According to MS0, Zr2TiCrS8 (space group P-3m1, #164) has a net magnetization of 0.2 μB per atom.

At the rVV10 level, TaFeTe2 (space group P3m1, #156) (120° spiral magnetic order) shows a net magnetization of 0.0 μB per atom.

According to r²SCAN, CrTi2HfN4 (space group R3m, #160) (at 6 gigapascals) has a net magnetization of 0.3 μB per atom.

According to SOGGA11, CaFe2Si2 (space group I4/mmm, #139) (-1% [001] uniaxial strain) has a net magnetization of 0.2 μB per atom.

At the GGA-PBEsol level, FeCoO4 (space group Imm2, #44) (keeping the FeIrO4 lattice) shows a net magnetization of 0.2 μB per atom.

At the GGA-PBEsol level, Mo6CoMn2Ni3 (space group P4mm, #99) (remark: doubtful) shows a net magnetization of 0.3 μB per atom.

At the r²SCAN level, V3Se2Te4 (space group P-6m2, #187) shows a net magnetization of 0.3 μB per atom.

At the TASK level, NaBaVF6 (space group P312, #149) (biaxially strained by +1% in the (0001) plane) shows a net magnetization of 0.2 μB per atom.

At the GGA-PBEsol level, VRh (space group Pmma) (on the lattice of NbRh) shows a net magnetization of 0.4 μB per atom.

According to TM, CoNi2Ga (space group P4/mmm, #123) (biaxially strained by -2% in the (001) plane) has a net magnetization of 0.5 μB per atom.

At the HSE06 level, BaRuCoO6 (space group P-31m) shows a net magnetization of 0.2 μB per atom.

According to GGA-PBEsol, Mn4OsGe (space group Cmmm, #65) (remark: doubtful) has a net magnetization of 0.2 μB per atom.